## RbInCl2F2 (P4/mmm, #123)
r2SCAN+rVV10 results
average Bader volume per Rb atom: 27.8 Å^3
average Bader volume per In atom: 11.8 Å^3
average Bader volume per Cl atom: 32.8 Å^3
average Bader volume per F atom: 16.7 Å^3

## SrMg5P4 (P-3m1, #164)
r2SCAN shifted to the HSE06 gap results
calculated energy difference ΔE (absorption onset minus band gap): 0.85 eV
absorption threshold for vertical transitions at α = 10 μm⁻¹: 2.94 eV
α_direct at λ = 589 nm: 0.00 per μm
ideal PCE at 0.5 μm absorber thickness (direct transitions only): 5.4 %

## CoSiF6·6H2O (P-1, #2)
r2SCAN+U+rVV10 results
elastic modulus c11: 26.2 GPa
elastic modulus c12: 13.6 GPa
elastic modulus c13: 13.8 GPa
elastic modulus c22: 28.5 GPa
elastic modulus c23: 13.6 GPa
elastic modulus c33: 30.7 GPa

## C10H10Br2N6O2Zn (P2_1/m, #11)
r2SCAN+rVV10 results
ΔE(VB1–VB2): 0.00 eV

## Mg3Co4Si4 (I-43m)
r2SCAN meta-GGA results
bare plasma frequency ωpl: 3.40 eV
rms electron group velocity at EF: 4.03 ×10⁵ m/s
bulk resistivity × electron mean free path: 17.5 ×10⁻¹⁶ Ω m²

## Sr2AuZnSn2 (P-6m2)
r2SCAN meta-GGA results
average Bader volume per Sr atom: 21.0 Å^3
average Bader volume per Au atom: 32.4 Å^3
average Bader volume per Zn atom: 24.4 Å^3
average Bader volume per Sn atom: 37.0 Å^3

## La2Fe2Ge2N (C2/m, #12)
r2SCAN meta-GGA results
shear modulus μ: 44.2 GPa
elastic modulus (E): 113 GPa
ν: 0.28
mass density: 6.86 g/cm³
bulk modulus under hydrostatic loading: 81.0 GPa
AU: 2.0

## Y2Ag2USe6 (P-1, #2)
r2SCAN+rVV10 results
onset of opposite-spin states below the top of the valence band: 0.45 eV
fully spin-polarised energy range at the bottom of the conduction band: 0.62 eV